{"formula": "As₂Ga₄PSb", "sg": "Pm, monoclinic", "case": "-1% biaxial strain in the (100) plane", "xc": "WC", "computed band gap [eV]": 0.0}
{"formula": "Al₄As₂PSb", "sg": "Cm, monoclinic", "xc": "PET-MAD-S 1.6+D3(BJ) (machine-learned potential)", "volume [Å^3/atom]": 23}
{"formula": "BrCdHgP", "sg": "Pmm2, orthorhombic", "case": "+1.5% uniaxial strain along [010]", "xc": "DFT-PBEsol", "remark": "without LO-TO splitting", "top zone-centre optical mode [cm^-1]": 360}
{"formula": "TaWMo2As4", "sg": "Pmm2", "case": "on the lattice of TaWMo2P4", "xc": "DFT-PBEsol", "DOS within ~0.4 eV of E_F [states/eV per atom]": 0.444}
{"formula": "SnPbHf2O6", "sg": "Amm2", "xc": "SevenNet-0+D3(BJ) (machine-learned potential)", "heat of formation [eV per atom]": -2.7}
{"formula": "Ca₂O₆TaTi", "sg": "P4/mmm, tetragonal", "xc": "DFT-PBE", "heat of formation [eV per atom]": -3.0}
{"formula": "copper indium oxide", "sg": "Pna2₁, orthorhombic", "xc": "SevenNet-0 (machine-learned potential)", "ΔE relative to P4mm [meV/atom]": -160.6}
{"formula": "4H-zinc sulfide", "sg": "P6₃mc, hexagonal", "case": "+1.6% biaxial strain in the (0001) plane, other dimensions held", "xc": "PET-MAD-S 1.6 (machine-learned potential)", "strain energy per atom [meV/atom]": 5.453, "mean biaxial stress (tension positive) [GPa]": 2.697}
{"formula": "half-Heusler BiLuNi", "sg": "F4̄3m, cubic", "xc": "DFT-PBEsol", "volume [Å^3/atom]": 21}
{"formula": "Ge₄NiRu", "sg": "R3̄m, rhombohedral", "xc": "PET-OMat-S (machine-learned potential)", "heat of formation [eV per atom]": -0.1}
{"formula": "Ruddlesden–Popper Li₂O₇SrTa₂", "sg": "I4/mmm, tetragonal", "case": "-1.2% biaxial strain in the (001) plane", "xc": "DFT-PBE", "remark": "without LO-TO splitting", "top zone-centre optical mode [cm^-1]": 753}
{"formula": "Fe₃MnNiPt", "sg": "P4mm, tetragonal", "case": "-1.5% biaxial strain in the (001) plane", "xc": "DFT-r2SCAN", "magnetic moment per atom [μB per atom]": 2.1}
{"formula": "As₂Cu₃I₂Ta", "sg": "Cmm2, orthorhombic", "case": "-0.75% biaxial strain in the (010) plane", "xc": "DFT-PBEsol", "harmonic average of the effective mass of holes over crystal directions [m_0]": 0.414, "strain energy per atom [meV/atom]": 0.757, "mean biaxial stress (tension positive) [GPa]": -0.620}
{"formula": "Ti2Fe4SnC", "sg": "P4/mmm", "case": "at 10 GPa", "xc": "DFT (LDA)", "volumetric change [%]": -3.640}
{"formula": "CCo₃Sc", "sg": "Pm3̄m, cubic", "xc": "DFT-PBE", "theoretical density [g cm⁻³]": 7.035, "average nearest-neighbor distance ⟨d_NN⟩ [angstrom]": 2.061, "lattice parameter a [angstrom]": 3.807, "mean bond length between the Sc site and its 12 nearest neighbours [angstrom]": 2.692}
{"formula": "ZrSnS3Se", "sg": "P3m1", "case": "-1.5% uniaxial strain along [1-100]", "xc": "HSE06@PBE", "computed direct band gap [eV]": 2.183}